{"formula": "amorphous Ga-Zn oxide (Ga:Zn = 1:2)", "case": "O atom (bonded to 4 Zn; 3.18 Å from the defect) at an O vacancy holding one H (charge +1; as H on metal; the missing O was bonded to 1 Ga and 2 Zn; nearest metals Ga at 1.8 Å, Zn at 1.9 Å, Zn at 2.6 Å, Zn at 3.4 Å and Ga at 3.4 Å)", "xc": "r²SCAN", "remark": "such values missed their lab check; a learned potential made the glass", "electric quadrupole coupling constant C_Q of the O-17 nucleus [MHz]": 2.31, "quadrupolar asymmetry parameter η_Q": 0.58}
{"formula": "uncoated RuAl(110) substrate", "case": "ordered monolayer of the thiol C6H6S (R-SH → RS* + ½ H2, R = phenyl), 3.19 molecules per nm², 2 per cell", "xc": "rev-vdW-DF2", "remark": "this kind of calculation missed its lab check; r2SCAN+rVV10's magnetism here may be an artefact; such tilts were far too large; a ring has leant over, and binds through its carbons", "average angle between the molecular tails and the surface normal [°]": 64}
{"formula": "WSi2", "sg": "I4/mmm", "case": "F trapped at a vacancy of Si, F next to 1 W and 4 Si, including the vacancy's formation, F taken from F2 gas, removed Si referred to the pure element", "xc": "r²SCAN+rVV10 on rescaled r²SCAN geometries", "remark": "not checked against measurements; vacancy energies converge slowly with the cell's size in this crystal", "solution energy without ZPE correction [eV]": 0.51, "solution energy with zero-point vibrational energy (ZPVE) evaluated at the r2SCAN level [eV]": 0.52}
{"formula": "reaction Zr(N(CH3)2)3(Cp)* → Zr(N(CH3)2)2(Cp)* + N(CH3)2* on Si-terminated ZrSi2(021) (axes c < a < b)", "xc": "rev-vdW-DF2", "remark": "this method missed its lab check", "E_a from the adsorbed reactant [eV]": 0.38, "E_TS − E(gas-phase reactant) [eV]": -0.99}
{"formula": "shorted FeCAP made of (001)-oriented Pca21 Hf0.5Zr0.5O2 and (111)-oriented, titanium-terminated TiN electrodes", "case": "8 cation planes thick, ordered alloy, rock-salt TiN strained to fit the film, abrupt single-domain model, polarization counted from cubic fluorite, polarized from bottom to top, with one added H atom between cation planes 1 and 2 from the bottom, one per 79 Å², neutral cell", "xc": "r²SCAN+rVV10", "remark": "not checked against measurements; the defect may be spread over several sites; the film became distorted at an interface", "d(H–Zr) from the added H to the nearest Zr, relaxed [angstrom]": 1.94, "d(H–O) from the added H to the nearest O, relaxed [angstrom]": 2.20, "d(H–Hf) from the added H to the nearest Hf, relaxed [angstrom]": 2.63}
{"formula": "gallium nitride", "sg": "P6_3mc, #186", "case": "periodically ordered alloy containing 1 Sc_Ga per 6 Ga lattice sites, wurtzite structure, neutral Ga5ScN6 cell of symmetry P31m, in shear on (10-10) along [-12-10], other stresses relaxed", "xc": "RPBE", "remark": "not checked against measurements; earlier instabilities weren't tested", "ideal shear strength (ISS) taken as the first peak in true stress [GPa]": 13.7, "engineering shear strain γ at the ideal shear strength [%]": 28, "change in ideal shear strength relative to the pure host [%]": -26.3}
{"formula": "the aqueous cleavage of the Si-Si bond of SiH3-SiH3 (a cluster model of silicon) by F⁻", "case": "no further explicit waters, etchant at 1 mol/L, associative path", "xc": "ωB97M-V/SMD//B3LYP-D4", "remark": "this method missed its lab check; no saddle was found, so a constrained structure stands in for it; with so few waters the separated reactants lie too high, so the etchant seems too reactive", "electronic energy change from the separated reactants to the second transition state, in which the Si–Si bond is cleaved [kJ mol⁻¹]": -5.6}
{"formula": "cubic cadmium telluride", "sg": "F-43m, #216", "case": "V_Te at the Cd core of the 30° Shockley partial dislocation, Burgers vector 1/6⟨112⟩, line along ⟨110⟩, glide plane (111), core structure: glide set, unreconstructed, one defect per 18.5 Å of line", "xc": "HSE06 on r²SCAN geometries", "remark": "not checked against measurements", "lowest-formation-energy charge state in the dislocation core, E_F at midgap [e]": 0.00, "equilibrium charge state q in the bulk for E_F = E_VBM + E_g/2 [e]": 2, "ε(+2/0) − E_VBM,bulk at the core [eV]": 0.60, "ε(0/-2) − E_VBM,bulk at the core [eV]": 1.31, "+2/0 charge-state transition energy in the bulk crystal, away from the dislocation, referenced to the bulk valence band edge [eV]": 1.12}
{"formula": "reactant complex of the gas-phase abstraction MoHCp(CO)3 + NH2 → MoCp(CO)3 + NH3", "case": "doublet", "xc": "PBE0-D3(BJ)//ωB97X-D3(BJ)", "remark": "not checked against measurements", "enthalpy at 298 K with respect to the infinitely separated reactants [kJ mol⁻¹]": -11.1}
{"formula": "HfF4(100) with a single extra HfF4 formula unit", "case": "reaction Hf* + 4 F* + 4 HCOOH(g) → Hf(HCOO)4(g) + 4 HF(g) at the added Hf atom (originally bonded to 6 F), 1.52 nm² cell", "xc": "rev-vdW-DF2//r²SCAN+rVV10", "remark": "r2SCAN+rVV10 missed its lab check on which materials etch", "net reaction energy per atom removed [eV]": 2.30}
{"formula": "Si3H8* → SiH3SiHSiH3* + H* on the Si-terminated tetragonal MoSi2(112) surface with 2.4 (CH3)3CN/nm² preadsorbed", "case": "1.65 nm² cell", "xc": "optB88-vdW//rev-vdW-DF2", "remark": "the same calculation in rev-vdW-DF2 missed its lab check on clean surfaces' barriers; the layer rearranges into a higher form than its reference, and a lower one may exist; the barrier may be too low, as DFT didn't follow the whole path", "reverse E_a relative to isolated adsorbed products [eV]": 1.63}
{"formula": "amorphous Ga-Zn mixed oxide with a molar Ga-to-Zn ratio of 5:1", "case": "O atom (bonded to 3 Ga; 3.01 Å from the defect) at interstitial H (charge +1; as a hydroxyl; nearest metals Ga at 2.4 Å, Ga at 2.4 Å, Ga at 2.8 Å, Ga at 3.0 Å and Ga at 3.1 Å)", "xc": "r²SCAN", "remark": "not checked against measurements; a learned potential made the glass; without the cell's charged background, about 0.2 eV higher per unit of positive charge; with the core hole its sign may differ", "O 1s binding energy shift in the initial-state approximation, relative to the O mean in the pristine film [eV]": 0.13, "O 1s BE shift (initial state only, same atom, defective minus pristine) [eV]": 0.23}